Simulation summary

Within DFT (r2SCAN), the F-decorated V_O near the interface of SiO₂ on the polar faces of 4H-polytype SiC (0.7 Å from interface 2 on the amorphous SiO₂ side, C-face (0001̄) 4H-SiC/SiO₂ interface) (remark: one site in one model; its depth differs with its charge; not checked against measurements) is found to have a fluorine binding energy (positive when bound, relative to the free atom) for a charge-conserving reaction at q = 0 of 4.94 eV, a fluorine binding energy (positive when bound, relative to the free atom) for a charge-conserving reaction at q = -1 of 6.93 eV, an energy required to remove the bound F as a free atom when the Fermi level lies at the 4H-SiC valence band maximum (VBM) of 4.94 eV, a F binding energy E_b (free-atom reference, positive if bound, E_F at 4H-SiC midgap) of 4.94 eV and an energy gain on capture of a neutral F atom from vacuum (Fermi level at the 4H-SiC conduction-band minimum, positive if exothermic) of 6.15 eV.